Simulation summary

- InAl3O6 (Cm), -2.25% biaxial strain in the (100) plane: DFT-PBEsol hole mass (harmonic mean over directions) 2.961 m_e, energy relative to the unstrained cell 10.15 meV/atom, mean in-plane stress, positive in tension -6.751 GPa
- rhombohedral ScNaF₄ (R3̄m): GLLB-SC (remark: doubtful) hole mass (harmonic mean over directions) 1.701 m_e
- GeS, two-dimensional structure, biaxially strained in plane by -1.2%: DFT-r2SCAN hole mass (harmonic mean over directions) 0.622 m_e, energy relative to the unstrained cell 2.270 meV/atom, mean in-plane stress, positive in tension -0.682 N/m
- trigonal CuI (P3m1), under biaxial strain of +2% in the (0001) plane, other dimensions fixed: PBE+D3(BJ) hole mass (harmonic mean over directions) 0.676 m_e, energy relative to the unstrained cell 5.019 meV/atom, mean in-plane stress, positive in tension 1.532 GPa [experiment: unstrained CuI (γ, F-43m): hole mass 1.4 m_e]
- monoclinic YScBN₃ (C2/m): DFT-PBE hole mass (harmonic mean over directions) 1.216 m_e
- orthorhombic BaSrHfSnO₆ (Pmmm): DFT (LDA) (remark: doubtful) hole mass (harmonic mean over directions) 1.129 m_e
- monoclinic MgTiS₃ (Cm): DFT-r2SCAN (remark: doubtful: the gap is so narrow that the bands may be inverted) hole mass (harmonic mean over directions) 1.094 m_e
- rhombohedral Sc₅In₂N₇ (R3̄m), (0001)-plane biaxial strain: +2.25%: DFT-PBE hole mass (harmonic mean over directions) 0.566 m_e, mean in-plane stress, positive in tension 9.054 GPa
- rhombohedral MgCd₂ZnO₄ (R3m): DFT-PBEsol (remark: doubtful: the gap is so narrow that the bands may be inverted) hole mass (harmonic mean over directions) 0.227 m_e
- tetragonal LuTaO₄ (P4̄m2): DFT-PBE hole mass (harmonic mean over directions) 1.380 m_e
- cubic perovskite CsPbF₃: DFT-PBE hole mass (harmonic mean over directions) 0.364 m_e
- tetragonal ordered Zr₀.₅Ti₀.₅O₂ (P4̄m2), pressurized to 5 GPa: DFT-PBE (remark: doubtful) hole mass (harmonic mean over directions) 1.154 m_e
- trigonal ScInTe₃ (P3m1): PBE+D3(BJ) (remark: doubtful: the gap is so narrow that the bands may be inverted) hole mass (harmonic mean over directions) 0.616 m_e
- Sr2ZnN2 (I4/mmm), +2% biaxial strain in the (100) plane, other dimensions held: DFT-PBEsol (remark: doubtful) hole mass (harmonic mean over directions) 0.752 m_e
- trigonal Cs₄Au₆S₅ (P31m), pressurized to 0.5 GPa: DFT-r2SCAN hole mass (harmonic mean over directions) 2.502 m_e
- monoclinic Sr₂ZrSnO₆ (C2/m), under biaxial strain of +1.5% in the (001) plane, other dimensions fixed: DFT-PBE (remark: doubtful) hole mass (harmonic mean over directions) 2.165 m_e